DFT results

Within HSE06, Zr5Ni2(100) in C2/c (7.6-Å-thick slab) is found to have a work function φ of 2.84 eV.
MoPt2Cu(110) in P4/mmm (7.8-Å-thick slab) was studied in PBEsol, where its work function φ equals 5.03 eV.
A film, in (0001) orientation, of Co (~15 Å thick) was studied in HSE06, where its theoretical bandgap equals 0.00 eV.
Ge7SbSSe6Te in P1 (middle pair) was studied in optB88-vdW (remark: doubtful: it includes the strain energy of another functional's geometry), where its E(pair) − E(isolated defects) equals -0.175 eV.
Hg5Se2Te3 in I-4m2 was studied in PET-MAD-S 1.6 (machine-learned potential), where its bulk modulus equals 41 GPa.
Nb-site Mn (Mn_Nb) (next to 6 Nb, 5 Si and 4 Ti) in Ti5Nb5Si6 in Amm2 (site fraction 1/10) was studied in r2SCAN, where its length of lattice vector a equals 5.106 Å, its b lattice parameter equals 12.95 Å, its c equals 7.487 Å, its mean dopant–neighbour distance over the 15 closest atoms equals 2.997 Å and its lattice volume change on a per-atom basis equals -0.571 %.
Ag8Sn3(100) in C2/m (13.6-Å-thick slab) was studied in LDA, where its work function φ equals 4.59 eV.
Within BEEF-vdW, P-site S (S_P) (site 1 of 2) in Ga4NP3 in Pmm2 (site fraction 1/12) is found to have a theoretical HOMO-LUMO energy gap ΔEHL of 0.000 eV.
Au-site Pt (Pt_Au) in Mg2Y3Au2AgIn in Cm (site fraction 1/6) was studied in PBEsol, where its density of electronic states g(E) within roughly 0.4 eV on either side of the Fermi level equals 0.662 states/eV per atom.
Within HSE06, WB2(11-20) in R-3m (11.7-Å-thick slab) is found to have a density of electronic states g(E) within roughly 0.2 eV on either side of the Fermi level of 0.166 states/eV per atom.
Within r²SCAN+rVV10, Te-site I (I_Te) in HfPtSe2Te2 in P-3m1 (site fraction 1/8) is found to have a length of lattice vector a of 3.818 Å, a c of 12.16 Å, a mean dopant–neighbour distance over the 3 closest atoms of 2.926 Å and a lattice volume change on a per-atom basis of 0.629 %.
Within PBEsol, Ti substituting for Zr (next to 3 C and 3 N) in Hf5Zr2C3N4 in Cm (1 in 6) is found to have a substitution energy E_sub of 0.40 eV.
A film, in (110) orientation, of Sn (~8 Å thick) was studied in BLYP, where its density of electronic states g(E) within roughly 0.2 eV on either side of the Fermi level equals 0.528 states/eV per atom.
Within HSE06, a neutral Al vacancy in a sheet of AlGeTe3 (40-atom cell) is found to have an electron affinity (EA) of 5.44 eV.
Pb substituting for Sn in BaB2SnO6 in R-3 (1 in 4) was studied in AM05 (remark: doubtful: it includes the strain energy of another functional's geometry), where its substitution energy E_sub equals 2.59 eV.
A neutral As-on-Sc antisite (As_Sc) (next to 4 As and 2 Se) in Sc2AsSe in P4/mmm (supercell size: 32 atoms) was studied in BEEF-vdW, where its density of electronic states g(E) within roughly 0.4 eV on either side of the Fermi level equals 0.470 states/eV per atom.